Calculated properties

the clean RuO$_2$(110) surface with an adsorbed Ta_3 cluster (putative ground state, reactive adsorption included) was studied in r2SCAN+rVV10 (remark: this method missed its lab check; an atom lies within the surface; it reacts with the surface, and a lower structure may well be missing; the slab's magnetism may be an artefact), where its binding energy per atom against isolated adatoms (positive if bound) equals -0.60 eV, its energy per atom relative to the bulk metal equals -3.06 eV and its binding energy per atom against free atoms (positive if bound) equals 11.36 eV.

the gas-phase ion-pair formation e⁻ + MoSF2 → MoF2⁺ + S⁻ + e⁻ was studied in CCSD(T)//ωB97X-D3(BJ) (remark: not checked against measurements; some of this molecule's thresholds have a large triples correction), where its thermochemical threshold energy at 0 K equals 11.52 eV.

(3-aminopropyl)triethoxysilane adsorbed on Si(100)-(2×1), with one H on each dimer atom (adsorbed as the whole molecule, 0.42 per square nanometre) was studied in rev-vdW-DF2//r2SCAN+rVV10 (remark: not checked against measurements), where its adsorption energy (negative if bound) equals -0.60 eV.

the reaction CH3C(C)CHC(C)CH3* → CH3C(C)CHC(C)CH2* + H* on Ru(0001) was studied in r2SCAN+rVV10//rev-vdW-DF2 (remark: the same calculation in rev-vdW-DF2 missed its lab check), where its activation barrier from the adsorbed reactant equals 1.06 eV.

Within hybrid DFT (HSE06), Au in an interstitial position in beta-Si$_3$N$_4$ (P6$_3$/m, hexagonal) (most favourable atomic arrangement for each defect charge) (remark: not checked against measurements) is found to have a lowest principal value of the elastic dipole (positive if it expands the crystal) (charge -1, Fermi level at the valence band top) of 7.0 eV, a middle principal value of the elastic dipole (positive if it expands the crystal) (charge -1, Fermi level at the valence band top) of 8.8 eV and a highest principal value of the elastic dipole (positive if it expands the crystal) (charge -1, Fermi level at the valence band top) of 8.8 eV.

A vacant Al lattice site at the 1/2⟨110⟩ 60° dislocation in Al (Fm$\bar{3}$m, cubic) (Burgers vector b = 1/2⟨110⟩, ξ = ⟨110⟩, glide on (111), linear defect density of 1 per 8.5 Å) was studied in DFT-PBEsol (remark: the same calculation in r2SCAN missed its lab check), where its binding energy to the dislocation (positive if they attract) equals 0.22 eV.

Within ωB97M-V//ωB97X-D3(BJ), the gas-phase dissociative ionization e⁻ + Al(O)Me → AlMe⁺ + O + 2 e⁻ (remark: not checked against measurements) is found to have a thermochemical threshold energy at 0 K of 12.87 eV.

Within HSE06 ΔSCF on r2SCAN+rVV10 geometries, a Sn atom (bonded to 4 C) of gaseous tetraethyltin (SnEt4) (free molecule) (remark: its calibration, in a metal, may not carry over) is found to have a core-level Sn 3d5/2 binding energy (from the vacuum level, calibrated to one measured line) of 490.82 eV.

[Cu(C$_2$O$_4$)(H$_2$O)]− in water (distorted T-shaped, singlet, ligand bound by 2 carboxyl O; ligand, in any protonation state: oxalate) was studied in ωB97M-V/SMD//B3LYP-D4 with no outer waters, where its HOMO energy equals -8.289 eV, its LUMO energy (may be a diffuse state) equals 0.639 eV, its continuum solvation energy equals -379.4 kJ/mol and its dipole moment (about the center of mass) equals 19.88 D.

CH$_3$N(CH$_2$)CHCN(CH$_2$)CH$_3$_ad → CH$_3$N(CH$_2$)CCHN(CH$_2$)CH$_2$_ad + H_ad on δ-Ni$_2$Si (100) (Ni-terminated, axes b < a < c) was studied in rev-vdW-DF2 (remark: not checked against measurements), where its reaction energy (each species adsorbed separately) equals 0.27 eV.

Within RPBE//rev-vdW-DF2, atomic Cl adsorbed on Rh(211) precovered with 23.4 Si per nm² (1.07 nm² cell) (remark: the same calculation in rev-vdW-DF2 missed its lab check on clean surfaces; the surface itself rearranges; the layer rearranges into a lower form than its reference; an adsorbed state may be short-lived; the layer has a lower arrangement that the search missed) is found to have an adsorption energy (negative if bound) of -2.97 eV and a change in adsorption energy from the clean surface (positive if weaker) of 0.43 eV.

Within r2SCAN+rVV10, t-phase Hf$_{0.5}$Zr$_{0.5}$O$_2$ (P42/nmc) with 6.25% Y (cation-site basis) and 1.56% compensating O vacancies (O-site basis) (polar-phase (111) in-plane lattice, ε$_∥$ = 0%, this phase in its lowest-energy epitaxial orientation, single quasirandom Hf$_{15}$Zr$_{15}$Y$_2$O$_{63}$ supercell) (remark: not checked against measurements) is found to have a mean optical permittivity of 4.87.

Within PBEsol (partly with r2SCAN force constants) + T-matrix and Boltzmann transport, Hf at the Si position in zinc-blende Ge$_{0.5}$Si$_{0.5}$ (ordered structure, neutral charge state) (remark: the same calculation in r2SCAN missed its lab check; from a small supercell, whose images affect the defect strongly; the real, disordered material conducts heat much less well) is found to have a lattice thermal conductivity at 300 K (1e17 defects/cm³) of 107 W/(m K), a lattice thermal conductivity at 300 K (1e18 defects/cm³) of 94.3 W/(m K), a lattice thermal conductivity at 300 K (1e19 defects/cm³) of 61.4 W/(m K) and a lattice thermal conductivity at 300 K (1e20 defects/cm³) of 27.8 W/(m K).

Within LAK on r2SCAN geometries, an In atom (bonded to 5 O at 2.04 to 2.20 Å) in non-crystalline In–Ga–Zn oxide with [In]:[Ga]:[Zn] = 1:3:2 (defect-free, melt-quenched sample 2) (remark: such values missed their lab check, which had only other elements; a learned potential made the glass) is found to have a quadrupole coupling C_Q of ¹¹⁵In of -224 MHz.

Within DD-PBE0 on HSE06 geometries, the Si vacancy in sinoite (Si$_2$N$_2$O) (charge -3, spin 1/2, about C1 symmetry, nucleus: Si with 2 O at 1.67 Å and 2 N at 1.67 to 1.74 Å, part of the defect, 1.67 Å from the atom with the most spin) (remark: the isotropic part lacks core polarization) is found to have an isotropic ²⁹Si hyperfine coupling a of 30.1 MHz and an axial ²⁹Si hyperfine coupling b (A∥ = a + 2b) of -2.43 MHz.

The N vacancy in BN (F$\bar{4}$3m, cubic) (charge 0, spin 1/2, about D2d symmetry, nucleus: B with 4 N at 1.56 Å, 2.52 Å from the atom with the most spin, mean of 8 alike) was studied in hybrid DFT (HSE06) (remark: in a test radical the isotropic part was over 25% off the all-electron value), where its principal ¹¹B hyperfine value (smallest in size) equals 6.40 MHz, its principal ¹¹B hyperfine value (middle in size) equals 6.62 MHz, its principal ¹¹B hyperfine value (largest in size) equals 9.45 MHz and its core-polarization part of the isotropic ¹¹B hyperfine coupling equals -0.76 MHz.

Within hybrid DFT (HSE06), a vacancy of Ga next to a vacancy of P in zinc-blende GaP (F-43m) (charge -1, spin 1/2, about Cs symmetry, nucleus: Ga with 3 P at 2.31 to 2.32 Å, 4.21 Å from the atom with the most spin) (remark: this charge is never the stable one; the isotropic part lacks core polarization) is found to have an isotropic ⁶⁹Ga hyperfine coupling a of 57.7 MHz and an axial ⁶⁹Ga hyperfine coupling b (A∥ = a + 2b) of 25.5 MHz.

Within r2SCAN + T-matrix and Boltzmann transport, Gd at the Ga position in GaN (gallium nitride) (neutral defects, 1 × 10²⁰ cm⁻³, directionally averaged) (remark: this method missed its lab check) is found to have a lattice thermal conductivity at 300 K (free paths limited by boundaries to 20 nm) of 16.7 W/(m K), a lattice thermal conductivity at 300 K (free paths limited by boundaries to 100 nm) of 36.0 W/(m K) and a lattice thermal conductivity at 300 K (free paths limited by boundaries to 1000 nm) of 60.2 W/(m K).

the gas-phase dissociation In(vinyl)3 → In(vinyl)2 + C2H3 was studied in PBE0-D3(BJ)//ωB97X-D3(BJ) (remark: not checked against measurements), where its bond dissociation energy at 0 K equals 2.97 eV.

a Ge dangling bond (backed by three Ge) near the interface of SiO2 on Ge(001) (0.7 Å into the Ge from interface 1, total charge 0, reaction: Ge• + H2 → Ge-H + H) was studied in RPBE (remark: one path at one site in one model; not checked against measurements), where its energy of the initial state relative to the neutral dangling bond alone and H2 in the gas equals 0.14 eV, its energy of the transition state relative to the neutral dangling bond alone and H2 in the gas equals 1.97 eV, its energy of the final state relative to the neutral dangling bond alone and H2 in the gas equals 1.85 eV and its reaction energy from separated reactants to separated products equals 1.74 eV.

The reaction O-H* + MoO2Cl2 → O-MoOCl2(OH)* at a full inhibitor layer of acetic acid (bound by AcOH + OH* → C2H3O2* + H2O; 3.9 per nm²), less one molecule per cell, on amorphous Ta2O5 with 4.7 OH per nm² (1.27 nm² cell) was studied in rev-vdW-DF2//r2SCAN+rVV10 (remark: not checked against measurements; one patch of a glass that a learned potential made; other bonds change too; the slab has a lower form), where its reaction energy (from the separated reactants to the adsorbed products) equals -0.88 eV.

Within hybrid DFT (HSE06), Pb-doped polar orthorhombic Hf$_{0.5}$Zr$_{0.5}$O$_2$ (Pca2₁) with Pb on 6.25% of cation sites and charge-compensating vacancies on 3.12% of O sites (zero pressure, one Hf$_{15}$Zr$_{15}$Pb$_2$O$_{62}$ SQS) (remark: not checked against measurements) is found to have a mean optical permittivity of 4.65.

Within DFT-PBEsol, the (11$\bar{2}$0)-plane 180° domain wall of wz-ZnO (armchair-type inversion domain boundary, (0001) biaxial strain -4%) (remark: not checked against measurements) is found to have a wall energy of 238.2 mJ/m², a barrier for the whole wall to move one step of 216.5 mJ/m² and a change in polarization across the wall of 207.0 μC/cm².

CCCCC* dissociation to CCC* + C2* on NbSi$_2$(10$\bar{1}$2)-Si was studied in optB88-vdW//rev-vdW-DF2 (remark: the same calculation in rev-vdW-DF2 missed its lab check; the surface itself rearranges), where its activation barrier from the adsorbed reactant equals 0.96 eV.

Within HSE06 + Boltzmann transport with a constant mean free path, CaBe$_2$Ge$_2$ (calcium beryllium germanide) (P4/nmm, tetragonal) (r2SCAN lattice parameters and atomic positions) (remark: not checked against measurements) is found to have a transverse orbital magnetoresistance Δρ/ρ (averaged over three axes, with field times mean free path at 100 T nm) of 2.0 %, a transverse orbital magnetoresistance Δρ/ρ (averaged over three axes, with field times mean free path at 1000 T nm) of 77 %, a longitudinal orbital magnetoresistance Δρ/ρ (averaged over three axes, with field times mean free path at 100 T nm) of 0.86 % and a longitudinal orbital magnetoresistance Δρ/ρ (averaged over three axes, with field times mean free path at 1000 T nm) of 12 %.

Within r2SCAN on r2SCAN+rVV10 geometries, a surface O atom (bonded to 3 Ti; 2.0 Å below the surface's top heavy atom; one of 6 alike) of fluorinated anatase TiO2(101), with 5.2 terminal F and 5.2 bridging F per nm² is found to have a Bader charge of O (ground state) of -1.16 e and a Bader charge of O (with the core hole, counting its charge) of -0.75 e.

The band of the antisymmetric deformation of CH3 bonded to N (12 modes per cell) at the reacting site after the step Ge-H* + Hf(NMe2)4 → Ge-Hf(NMe2)3* + HNMe2 on hydrogen-terminated germanium (100)-(2×1) with one hydrogen atom at each end of every dimer (computational cell 1.3 nm² in area) was studied in r2SCAN+rVV10 (remark: not checked against measurements; this method's intensities are noisy on Si and Ge, and weak ones by twofold or more; the product may have lower forms), where its infrared intensity (per cell, field normal to the surface) equals 19 km/mol.

adsorbed SiF$_3$I on Si-terminated tetragonal WSi$_2$(112) was studied in RPBE//rev-vdW-DF2 (remark: the same calculation in rev-vdW-DF2 missed its lab check), where its adsorption energy (negative if bound) equals 0.16 eV and its formation energy (against HF(g), SiH4(g), HI(g) and H2(g)) equals -3.83 eV.

wurtzite-structure Al$_{0.75}$Sc$_{0.25}$N with 8.33% of its cation sites occupied by Y ((0001) film, -1% biaxial strain, one Al$_{32}$Sc$_{12}$Y$_4$N$_{48}$ SQS, single-domain) was studied in r2SCAN+rVV10 (remark: this method missed its lab check), where its piezoelectric constant d33,f of a clamped film (along its normal) equals 8.72 pm/V.

Within LAK on r2SCAN geometries, an In atom (bonded to 6 O; 2.60 Å from the defect) at interstitial H (charge +1; as a hydroxyl; nearest metals In at 2.6 Å, Ga at 2.6 Å, In at 2.7 Å, Ga at 2.7 Å and Ga at 3.0 Å) in non-crystalline In–Ga–Zn oxide with [In]:[Ga]:[Zn] = 2:2:1 (remark: such values missed their lab check, which had only other elements; a learned potential made the glass) is found to have a quadrupole coupling C_Q of ¹¹⁵In of 333 MHz.

an O vacancy holding two H in amorphous In-Zn oxide (In:Zn = 1:2) (mean over sites) was studied in hybrid DFT (HSE06) (remark: a learned potential made the glass; not checked against measurements; a larger cell would probably lower r2SCAN's barrier at some sites), where its lowest single-hop barrier (charge 0, from two H on metals to H2) equals 1.26 eV and its lowest single-hop barrier (charge 0, from two H on metals to one H on metal and a hydroxyl) equals 1.14 eV.

Within scalar-relativistic Hartree-Fock, an isolated pair of neutral Al and Cd atoms (lowest electronic state found, relative to the separate atoms) (remark: not checked against measurements) is found to have an interaction energy (0.5 Å apart) of 1184.3 eV, an interaction energy (0.6 Å apart) of 680.7 eV, an interaction energy (0.7 Å apart) of 419.7 eV, an interaction energy (0.8 Å apart) of 270.5 eV, an interaction energy (0.9 Å apart) of 170.9 eV and an interaction energy (1 Å apart) of 106.9 eV.